Calculated properties

At the PBEsol level, Cu2GeS3 [Imm2, #44] (uniaxially strained by +2.4% along [001]) shows a softest optical mode frequency at q = 0 (negative if unstable) of 69.53 cm⁻¹. At the PBEsol level, ordered Mg0.5Cd0.5O [Pmmn, #59] shows an incompressibility of 151 GPa. At the PBEsol level, CaTi2Ga4 [I4/mmm, #139] shows a softest optical mode frequency at q = 0 (negative if unstable) of 114.5 cm⁻¹, a phonon-limited in-plane resistivity ρab at 300 K of 54.71 uOhm cm, a ρph(300 K) along c of 24.36 uOhm cm, an electron-phonon coupling parameter of 0.528 and a 300 K electron mean free path of 3.870 nm. According to r2SCAN+rVV10, BaCuIn [P-6m2, #187] has a N(E) within ~0.2 eV of EF of 0.674 states/eV per atom and an average vF of 5.383 10⁵ m/s. According to r2SCAN, InBi3Ta4O16 [P1, #1] has a formation energy of -2.45 eV per atom. At the HSE06 level, Ca3ZnAl3Cd2 [P-62m, #189] shows a N(E) within ~0.2 eV of EF of 0.329 states/eV per atom. At the PET-OMAD-S (machine-learned potential) level, NbRu2 [P-6m2] shows a cell volume per atom of 14.6 Å³/atom. According to SCAN, Mg3Nb2O8 [C2/m, #12] has a calculated minimum direct energy gap of 4.998 eV. According to HSE06, Cd3Zn2Te5 [R3m] (+3% uniaxial strain along [11-20]) has a unit cell dimension a of 4.510 Å, a c-axis lattice parameter of 55.31 Å, a mass density of 5.543 g/cm3, a mean NN distance of 2.745 Å, a min. Te–1NN distance of 2.661 Å and a largest Te–ligand distance in the first coordination shell of 2.836 Å. According to r2SCAN, Al4SiC4 [P6_3mc, #186] (uniaxially strained by +1% along [1-100]) (remark: without LO-TO splitting) has a highest-frequency Γ mode without LO–TO splitting of 915 cm⁻¹. According to PBEsol, KCaSb [P4/nmm] has a softest optical mode frequency at q = 0 (negative if unstable) of 52.23 cm⁻¹, a mean high-frequency relative permittivity of 6.252, an optical absorption threshold at 10 per micron of 2.002 eV, a reflectance at 589 nm of 33.13 %, a refractive index at a wavelength of 589 nm of 3.608 and an extinction coefficient κ (λ = 589 nm) of 0.590. According to r2SCAN, KBiF6 [P312, #149] (remark: doubtful: it relaxed to a cell whose proportions differ from the given one's by over 8%; without LO-TO splitting) has a highest-frequency Γ mode without LO–TO splitting of 559 cm⁻¹. According to r2SCAN, Zr2CuB2 [Cmmm, #65] (at the lattice parameters of Ti2CuB2) has a resistivity ρ at 300 K of 14.1 uOhm cm. According to HSE06, ordered Sc0.25Ga0.25Al0.5N [Cmmm, #65] (uniaxially strained by +2.4% along [100]) has a calculated band gap of 3.33 eV. At the r2SCAN level, chalcopyrite MgSiP2 shows an incompressibility of 80 GPa. At the r2SCAN level, Sc2AuGa3 [P3m1, #156] shows a unit cell dimension a of 4.324 Å, a c-axis lattice parameter of 6.774 Å, a mass density of 7.509 g/cm3 and a mean NN distance of 2.661 Å.